Computed values

| compound | symmetry | system | functional | remark | result |
|---|---|---|---|---|---|
| amorphous oxide of In and Zn in the atomic ratio 1:3 | - | O atom (bonded to 4 Zn at 1.89 to 2.08 Å), defect-free, quenched sample 5 | HSE06 on r²SCAN geometries | such values missed their lab check; a learned potential made the glass | quadrupole coupling C_Q of ¹⁷O 2.55 MHz |
| bulk diffusion of Mg in Ir | - | - | RPBE | the same calculation in r2SCAN missed its lab check | migration barrier of the pair of substitutional Mg and a vacancy on Ir sites 2.46 eV |
| pseudomorphic Al0.25Ga0.75N on GaN(0001) | - | Ga atom (bonded to 1 H at 1.67 Å and 3 N at 1.92 to 1.93 Å; bonded to the added H; 0.9 Å into the GaN from the interface at the Ga face (0001) of GaN) at an N vacancy with added H (charge 0; 0.9 Å into the GaN from the interface at the Ga face (0001) of GaN) in a stack | r²SCAN ΔSCF on HSE06 geometries | atoms' shifts narrowly missed their lab check; one small model of the interface; the alloy is an ordered stand-in | core-level Ga 2p binding-energy shift (relative to the same atom without the defect) 0.29 eV |
| (101) surface of α-cristobalite SiO2 with 4.9 F/nm² | - | ligand transfer F* + AlF(CH3)2 → CH3* + AlF2(CH3), which hands CH3 to a top Si atom (originally bonded to 3 O and 1 F), 1.63 nm² cell | transition-state theory on RPBE//r²SCAN+rVV10 | r2SCAN+rVV10 missed its lab check on barriers; a higher saddle may lie on the way | log10 of the rate of crossing the barrier in s⁻¹ (from the gas at 1 Torr, per free site, 150 °C) -13.8; log10 of the rate of crossing the barrier in s⁻¹ (from the gas at 1 Torr, per free site, 250 °C) -11.2; log10 of the rate of crossing the barrier in s⁻¹ (from the gas at 1 Torr, per free site, 350 °C) -9.5 |
| the reaction Ni(acac)2* → Ni(CH3C(O)CHC(CH2)O)(acac)* + H* on Al-terminated Ni2Al3(10-11) | - | acac: acetylacetonate | optB88-vdW//rev-vdW-DF2 | the same calculation in rev-vdW-DF2 missed its lab check | activation barrier from the adsorbed reactant 0.83 eV; energy of the transition state relative to the gas-phase reactant -4.93 eV |
| gaseous Mg(EtCp)F⁺ | - | doublet, cation of: (ethylcyclopentadienyl)fluoromagnesium | ωB97X-D3(BJ) | - | zero-point energy 3.848 eV |
| hexagonal vanadium disilicide | #180 | one C atom captured by the V monovacancy, C next to 4 Si and 1 V, including the vacancy's formation, C taken from diamond, removed V referred to the pure element | r²SCAN+rVV10 on rescaled r²SCAN geometries | not checked against measurements | solution energy (without zero-point energy) 5.21 eV |
| [Fe(C7H5O2)(H2O)5]²⁺(aq) | - | octahedral, sextet, ligand bound by 1 carboxyl O; ligand, in any protonation state: benzoate | B3LYP-D4/C-PCM with 12 explicit outer waters | - | mean bond length from Fe to the ligand's carboxyl O 1.961 Å; mean bond length from Fe to water 2.052 Å; number of hydrogen bonds donated to the outer waters 9; number of hydrogen bonds accepted from the outer waters 1 |
| a single Ni adatom at a B step (with a triangular microfacet) of Ru(0001) | - | - | transition-state theory on r²SCAN+rVV10 with PBEsol's prefactor | this method missed its lab check on barriers; the program warned about an electronic state; the slab's magnetism may be an artefact; the prefactor is assumed, and may be tenfold off | rate per path of descending the step by exchange (25 °C) 0.059 s⁻¹; rate per path of descending the step by exchange (100 °C) 34 s⁻¹; rate per path of descending the step by exchange (250 °C) 49000 s⁻¹; rate per path of descending the step by exchange (400 °C) 2.7e+06 s⁻¹ |
| O vacancy near the interface of orthorhombic HfO2(100) on amorphous Al2O3 | - | 2.8 Å into the orthorhombic HfO2 from interface 2, at a site bonded to 4 Hf | HSE06 | one site in one model | net spin moment (charge state +1) 1 μB; shortest distance across the vacancy, Hf-Hf (charge state +1) 3.36 Å; largest Hirshfeld spin of one atom, on Hf (charge state +1) 0.21 μB |
| the aqueous cleavage of the Si-Si bond of SiF3-Si(SiH3)2GeH3 (a cluster model of SiGe) by F⁻ | - | 3 further explicit waters, etchant at 1 mol/L, associative path | r²SCAN-D4/SMD//B3LYP-D4 | this method missed its lab check; the change with temperature is unreliable; the vibrations don't confirm a saddle | log10 of the Eyring rate per bond in s⁻¹ (80 °C, 1 mol/L of etchant) 7.2 |
| Br-terminated Ge(111) (one Br per surface Ge atom) | - | etch step (*Ge)3GeBr + HF(g) → (*Ge)2GeBrF + *GeH (HF breaking the Ge-Ge back bond), 1.25 nm² cell | r²SCAN+rVV10 | this method missed its lab check on barriers; a higher saddle may lie on the way; other bonds change too | activation barrier (from the adsorbed state) 2.74 eV; transition-state energy (relative to the separated reactants) 2.52 eV; overall barrier (largest rise from any state to a later one) 2.74 eV |
| amorphous oxide of In and Zn in the atomic ratio 1:2 | - | O atom (bonded to 4 Zn at 1.93 to 2.02 Å), defect-free, quenched sample 3 | HSE06 on r²SCAN geometries | such values missed their lab check; a learned potential made the glass | quadrupole coupling C_Q of ¹⁷O 1.95 MHz |
| gas-phase dissociative ionization e⁻ + Sc(NHMe)3 → Sc(NHMe)2⁺ + NHMe + 2 e⁻ | - | - | r²SCAN-D4//ωB97X-D3(BJ) | not checked against measurements | thermochemical threshold energy at 0 K 9.18 eV |
| a-InGaZnO (In:Ga:Zn = 1:4:1) | - | O atom (bonded to 1 In and 2 Ga; to 1 In, 2 Ga and 1 Zn without the defect; 2.90 Å from the defect) at an O vacancy holding two H (charge 0; as two H on metals; the missing O was bonded to 2 Ga and 1 Zn; nearest metals Ga at 1.8 Å, Ga at 2.4 Å, Zn at 2.6 Å, Ga at 3.0 Å and Ga at 3.6 Å) | HSE06 on r²SCAN geometries | such values missed their lab check; a learned potential made the glass; includes a lasting rearrangement of the glass | quadrupole coupling C_Q of ¹⁷O -4.52 MHz |
| fluorinated bixbyite-type In2O3(111) with a bridging F density of 3.4 nm⁻² | - | recoil ejection of O from the surface, kick along the outward normal to the O atom, which has 4 O-In bonds to the surface and lies 1.83 Å below the highest atom, 1.78 nm² cell at 0 K, one trajectory after a recoil of 8.18 eV | r²SCAN molecular dynamics | - | magnetic moment within the O's atomic spheres (at 5.48 fs) 0.00 μB; magnetic moment within the O's atomic spheres (at 11.25 fs) 0.00 μB; magnetic moment within the O's atomic spheres (at 16.58 fs) 0.00 μB; magnetic moment within the O's atomic spheres (at 24.33 fs) 0.54 μB; magnetic moment within the O's atomic spheres (at 34.35 fs) 1.17 μB; magnetic moment within the O's atomic spheres (at 46.35 fs) 1.31 μB |
| wurtzite aluminium nitride | #186 | (Sc(Al) + N(i)) complex, charge +2, spin 1/2, about Cs symmetry | r²SCAN on HSE06 geometries | - | net spin on all the Al atoms 0.07 electrons; net spin on all the N atoms 0.91 electrons; net spin on all the Sc atoms 0.02 electrons |
| RhCl(PF3)2* + Al(CH3)2* → Al(CH3)2Cl* + Rh(PF3)2* on Rh(100) | - | - | harmonic transition-state theory on r²SCAN+rVV10//rev-vdW-DF2 | the same calculation in rev-vdW-DF2 missed its lab check on barriers; a bond is so stretched that an adsorbate may be little more than its pieces | log10 of the forward rate constant in s⁻¹ (200 °C, per site at unit coverages) 7.8; log10 of the forward rate constant in s⁻¹ (300 °C, per site at unit coverages) 8.6; log10 of the forward rate constant in s⁻¹ (400 °C, per site at unit coverages) 9.1 |
| (0001) face of β-Si3N4 bearing 6.0 NH2 and 6.0 NH per 100 Å² | - | reaction N-SiH2(NEt2)* + NH2 → N-SiH2(NEtCHMe)* + NH3 (hydrogen abstraction by a radical; following N-H* + SiH2(NEt2)2 → N-SiH2(NEt2)* + HNEt2; the grafted Si is bonded to one NH of the surface), 1.50 nm² cell | HSE06-D3(BJ)//r²SCAN+rVV10 | - | lowest unoccupied level of the slab (after the step, with any gaseous product gone, relative to vacuum) -0.91 eV |
| titanium substituting for aluminum at the coincidence interface of NiAl(110) with two graphene layers | - | one solute atom per 1.04 nm², matched at 9:20 surface cells, rotated by 30°, graphene strained by 0.8% and -1.2% | RPBE+D4 | not checked against measurements; an idealized interface, with no sites tried inside the graphene | segregation energy from a substitutional site in bulk NiAl (negative if bound) (most stable site) -0.23 eV |
| diamond cubic Si | Fd-3m | Pt on Si's site next to Zn on Si's site, charge -1, spin 1/2, about Cs symmetry, nucleus: Pt with 3 Si at 2.32 to 2.34 Å and 1 Zn at 2.54 Å, part of the defect and with the most spin | HSE06 | sensitive to the k-mesh | net spin on the atom (in its Voronoi cell) 0.233 electrons; net s spin on the atom (in its PAW sphere) -0.001 electrons; net p spin on the atom (in its PAW sphere) 0.024 electrons; net d spin on the atom (in its PAW sphere) 0.094 electrons |
| alpha-aluminum(III) oxide | - | N(O) center, net spin 0 μB at charge +1 and 1 μB at charge 0 | HSE06 | the spin is unsure; a lower electronic state was found; such energies were too low in their lab check | vertical emission energy if radiative (electron capture at charge +1) 1.76 eV; vertical photoionization energy (hole release from charge +1) 6.36 eV |
| (001) SnF4 | - | reaction Sn* + CO(g) → Sn(CO)* at a top Sn atom (originally bonded to 6 F), 1.65 nm² cell | rev-vdW-DF2//r²SCAN+rVV10 | not checked against measurements; a state may be metastable | reaction energy of the ligand's uptake 0.01 eV |
| cubic Y2O3 | Ia-3 | Ca on Y's site, charge 0, spin 1/2, on the Y site with 6 O at a mean 2.28 Å, about C1 symmetry, nucleus: Ca with 6 O at 2.29 to 2.52 Å, part of the defect, 2.52 Å from the atom with the most spin | r²SCAN on HSE06 geometries | a lower, rearranged state exists | quadrupole coupling eQVzz/h of ⁴³Ca -4.16 MHz; net spin on the atom (in its Voronoi cell) -0.002 electrons |